Calculated properties

## otherwise H-terminated Si(001)-(2×1) with rebonded SB steps, reaction H2Se(g) → SeH* + H* (dissociative adsorption) at two neighbouring rebonded atoms at a step's foot (bare Si and bare Si), periodic surface cell, 4.73 nm²
r2SCAN+rVV10 results
remark: this method missed its lab check on barriers
surface reaction barrier from the adsorbed reactant, E_act: 0.05 eV
ΔE‡ measured from the infinitely separated reactants: -0.25 eV
activation energy of the reverse reaction: 2.74 eV
overall kinetic barrier (largest cumulative energy climb between any state and a later one): 0.05 eV

## α-cristobalite SiO2(101) with 4.9 F per nm², etch step (*O)SiF3 + H2O(g) → *OH + SiF3(OH)(g) (H2O breaking the last Si-O back bond; once the site has reacted with 2 HF), 1.63 nm² cell
r2SCAN+rVV10 results
remark: this method missed its lab check on barriers
E(TS) − E(adsorbed reactants): 1.35 eV
transition-state energy minus the sum of the isolated reactant energies: 0.74 eV
activation energy of the reverse reaction starting from the adsorbed products: 1.14 eV